We ran HSE06 on r²SCAN geometries on an O atom (bonded to 3 In; to 3 In and 1 Zn without the defect; 1.77 Å from the defect) at an O vacancy (charge +2; the missing O was bonded to 3 In and 1 Zn; nearest metals Zn at 2.1 Å, In at 2.5 Å, In at 2.6 Å, In at 2.8 Å and Zn at 3.1 Å) in amorphous mixed oxide of indium, gallium and zinc in the atomic proportions 5:1:3 (remark: such values missed their lab check; a learned potential made the glass; includes a lasting rearrangement of the glass) and found that its nuclear quadrupole coupling constant C_Q of ¹⁷O is 5.07 MHz. When F on O's site in amorphous In-Ga-Zn oxide (In:Ga:Zn = 2:1:1) (at an O site originally bonded to Ga at 1.84 Å, Zn at 1.86 Å, In at 2.14 Å) is calculated with HSE06 (relaxed in HSE06) (remark: a learned potential made the glass; not checked against measurements; one site in one model; includes a lasting rearrangement of the glass), the Fermi level, counted upwards from the conduction band minimum, at which the ion takes two electrons and parts into a neutral O vacancy and a distant ion (charge +1) is 0.73 eV. We ran r²SCAN ΔSCF on r²SCAN+rVV10 geometries on a C atom (in C3H9Pt; bonded to 3 H and Pt; C-Pt 2.13 Å; one of 2 alike) of reacted Pt(MeCp)Me3 (split into C3H9Pt (on Al) and C6H7 (on Al)) on clean Al(111) (coverage = 0.91/nm2) (remark: its lab check passed, but had no case like this; other products may be lower) and found that its C 1s core-level binding energy relative to EF (calibrated against one experimental peak) is 283.45 eV. When a Ga atom (with a share of the trapped electrons; neighbours O at 1.93, 1.98, 2.03 and 2.31 Å; nearest metal In at 2.86 Å; 1.43 Å from the defect) at an O vacancy (charge 0; the missing O was bonded to 1 In and 2 Ga; nearest metals Ga at 1.4 Å, In at 1.7 Å, Ga at 2.6 Å, Ga at 3.5 Å and Ga at 3.5 Å) in a-InGaO (In:Ga = 1:5) is calculated with r2SCAN meta-GGA (remark: such values missed their lab check; a learned potential made the glass; includes a lasting rearrangement of the glass), the C_Q (e²qQ/h) of ⁷¹Ga is -23.6 MHz and the quadrupolar asymmetry parameter ηQ is 0.47.